DFT results

compound	theory	remark	result	experimental value
NiSi₂ on a Si(111) substrate	r2SCAN with HSE06 band edges	this method failed its lab check	φBn 0.61 eV; φBp 0.51 eV	NiSi2 on Si: Schottky barrier for electrons 0.65 eV (single crystal, (111) face, n-type, other interface orientation than the high-barrier one, approximate), Schottky barrier for holes 0.45 eV (single crystal, (111) face, p-type, polycrystalline NiSi2, I-V)
MoSi₂(001) contact to Tb₂O₂Te(103)	r2SCAN+rVV10 with HSE06 band edges	this method failed a lab check: a barrier's change between two metals on one substrate; 4f levels left out	φBn 0.58 eV; φBp 1.18 eV	-
Ni₃P(110) contact to RbHoS₂(101̄4)	r2SCAN+rVV10 with HSE06 band edges	this method failed a lab check: a barrier's change between two metals on one substrate; 4f levels left out	φBn 1.19 eV; φBp 1.96 eV	-
YIr₂ on an AlSb(110) substrate	r2SCAN with HSE06 band edges	this method failed its lab check	φBn 0.86 eV; φBp 0.71 eV	-
Lu on a CdSe(0001) substrate	r2SCAN with HSE06 band edges	this method failed a lab check: a barrier's change between two contacts on one III–V crystal; this method failed a lab check: a barrier's change between two nitrides or other such compounds on Si or Ge	φBn -0.42 eV; φBp 1.83 eV	-
Ag on a BP(110) substrate	r2SCAN with HSE06 band edges	this method failed a lab check: a barrier's change between two contacts on one III–V crystal; this method failed a lab check: a barrier's change between two nitrides or other such compounds on Si or Ge	φBn 1.18 eV; φBp 0.77 eV	-
Ti₂AlN(0001) contact to BaMg₂As₂(0001)	r2SCAN+rVV10 with HSE06 band edges	this method failed a lab check: a barrier's change between two metals on one substrate	φBn 0.06 eV; φBp 1.51 eV	-
Pd(111) on top of TiO₂(110) (brookite structure)	r2SCAN+rVV10 with HSE06 band edges	-	φBn 0.81 eV	Pd on TiO2: Schottky barrier for electrons 0.67 eV (initial value in air, before hydrogen exposure)
TbHg(110) contact to RuSi(110)	r2SCAN+rVV10 with HSE06 band edges	this method failed a lab check: a barrier's change between two metals on one substrate; 4f levels left out	φBn 0.45 eV; φBp 0.24 eV	-
Ru₂Si on a CdZnTe₂(110) substrate	r2SCAN with HSE06 band edges	this method failed a lab check: a barrier's change between two contacts on one III–V crystal; this method failed a lab check: a barrier's change between two nitrides or other such compounds on Si or Ge	φBn 0.59 eV; φBp 0.89 eV	-
YAu on an O-terminated diamond(001) substrate	r2SCAN with HSE06 band edges	this method failed its lab check	φBn 4.47 eV; φBp 0.82 eV	-
a-Si₀.₇Zr₀.₃O₂ on Ge	r2SCAN with hybrid band edges	a learned potential made the glass; this method failed its lab check	electron tunneling barrier 3.695 eV; hole tunneling barrier 3.878 eV	-